Computed values

* KBaTi2O6 [No. 225]: PET-OMat-S (machine-learned potential) bulk modulus 148 GPa
* InGaZnO4 [R3m], -3% biaxial strain in the (11-20) plane, other dimensions held: DFT-HSE06 theoretical smallest direct gap 3.242 eV [experiment: unstrained InGaZnO4 (R-3m): band gap 3.5 eV (single crystal)]
* ScAgMo2O8 [No. 119], under 7.5 GPa pressure: CHGNet 0.3.0 (machine-learned potential) volume 13 Å³ per atom
* SrNiF6 [No. 166], under 8 GPa pressure: DFT-r2SCAN (remark: without LO-TO splitting) highest zone-center phonon frequency 674 cm⁻¹